Q: What does MACE-MPA-0 (machine-learned potential) give for intermetallic Mn3Au3Sn2 (Amm2)?
A: The bulk elastic modulus is 73 GPa.

Task: estimate the CHGNet 0.3.0 (machine-learned potential) result for TiFe2Ni3O8 (titanium iron nickel oxide) (C2/m).
Answer: bulk elastic modulus 124 GPa

Q: What does MACE-MPA-0 (machine-learned potential) give for ZnGeSn2O6 (R3)?
A: The bulk elastic modulus is 136 GPa.

As measured, Cu (Fm-3m) has a bulk modulus of 140 GPa (fcc).
Task: estimate the EAM (force field) result for fcc copper.
Answer: bulk elastic modulus 138 GPa

Q: What does DFT (r2SCAN) give for SnSiO4 (Cmmm)?
A: The bulk elastic modulus is 259 GPa.

Q: What does DFT (PBEsol) give for Pb4SnS2Te3 (R-3m)?
A: The bulk elastic modulus is 51 GPa.

Q: What does PET-MAD-S 1.6 (machine-learned potential) give for Sn2GeSeTe2 (P3m1)?
A: The bulk elastic modulus is 28 GPa.

Task: estimate the PET-OMat-S (machine-learned potential) result for magnesium germanium nitride (P3m1).
Answer: bulk elastic modulus 125 GPa

Q: What does DFT (PBE) give for CdHg2ZnS4 (cadmium mercury zinc sulfide) (Cm)?
A: The bulk elastic modulus is 55 GPa.

Task: estimate the DFT (PBEsol) result for MgZnAl4O8 (magnesium zinc aluminum oxide) (F-43m).
Answer: bulk elastic modulus 197 GPa

Task: estimate the PET-OMat-S (machine-learned potential) result for Y4PN3 (Pm-3m).
Answer: bulk elastic modulus 122 GPa

Q: What does Stillinger-Weber (force field) give for Cd8S4TeSe3 (P3m1)?
A: The bulk elastic modulus is 56 GPa.